First-principles data

- Ti3Cu2Al2 [I4mm]: MACE-MPA-0 (machine-learned potential) elastic constant C44 91.11 GPa, Poisson's ratio (Hill average) 0.298, longitudinal speed of sound in a polycrystal 6.372 km/s, transverse speed of sound in a polycrystal 3.417 km/s, elastic Debye temperature 462.0 K
- Ta3Si3CGe5 [P3m1]: PET-OMat-S (machine-learned potential) elastic constant C44 27.26 GPa